Calculated properties

Within r2SCAN, Ru4TaSc3 (space group I4/mmm, No. 139) is found to have a shear modulus of 88 GPa and a Young's modulus of 226 GPa.